Simulation summary

At the HSE level, a defect pair of Ti incorporated on the Mg sublattice and N incorporated on the O sublattice (Ti(Mg)–N(O)) in Mg1 O1 (energetically preferred configuration in each charge state) (remark: the supercell may bias an open shell's anisotropy; not checked against measurements) shows a (+1/0) charge transition level above the VBM at -1.5% hydrostatic volume change of 4.083 eV, a (+1/0) charge transition level above the VBM at +1.5% hydrostatic volume change of 4.039 eV, an ε(+1/0) − E_VBM at -2% (001) biaxial strain, lowest-energy orientation of 4.041 eV, an ε(+1/0) − E_VBM at +2% (001) biaxial strain, lowest-energy orientation of 3.962 eV, an ε(+1/0) − E_VBM for the lowest-energy orientation under [110] uniaxial stress at -1% strain of 4.033 eV and an ε(+1/0) − E_VBM for the lowest-energy orientation under [110] uniaxial stress at +1% strain of 3.995 eV.